crystal	symmetry	system	theory	result
BeCd3S4	I-42m, no. 121	substitutional bromine impurity at the sulfur site, doped with 25% bromine	r2SCAN meta-GGA	lattice constant a 5.721 Å; cell parameter along the c axis 11.36 Å; mean distance between the dopant and the closest atom 2.293 Å; change in average atomic volume 2.529 %
La2Pd2Sn	-	(100) slab, approximately 12 Å thick, indexed in the unit cell of the ordered structure	DFT (PBEsol)	lattice constant a 3.906 Å; b 7.806 Å; mean nearest-neighbor separation 2.884 Å; separation of the outermost nuclei along the surface normal 10.20 Å
CaIrNi	C2/m, no. 12	-	r2SCAN meta-GGA	lattice constant a 8.976 Å; b 5.190 Å; cell parameter along the c axis 5.135 Å
Ta4Al2CN	P-3m1	-	r2SCAN meta-GGA	lattice constant a 3.016 Å; cell parameter along the c axis 14.21 Å
V3Pd5	Cmmm	-	r2SCAN meta-GGA	lattice constant a 7.700 Å; b 7.814 Å; cell parameter along the c axis 3.757 Å
SrLa2Sn2	P4/mbm	Sb substituting for Sn, 1 in 12	r2SCAN meta-GGA	lattice constant a 9.030 Å; cell parameter along the c axis 4.243 Å; average of the 8 shortest interatomic distances from the doping site 3.401 Å; change in average atomic volume 0.001 %
GaIn5P4Sb2	Cm, no. 8	substitutional lead impurity at the indium site (site 2 of 5), substituted fraction x = 1/15	r2SCAN meta-GGA	lattice constant a 15.94 Å; b 4.268 Å; cell parameter along the c axis 10.23 Å; average of the 4 shortest interatomic distances from the doping site 2.821 Å; change in average atomic volume 0.911 %
H6HfK2	P-62m, no. 189	substitutional rubidium impurity at the potassium site, doped with 8.33% rubidium	HSE06 hybrid DFT	lattice constant a 6.368 Å; cell parameter along the c axis 3.272 Å; average of the 9 shortest interatomic distances from the doping site 2.762 Å; change in average atomic volume 0.938 %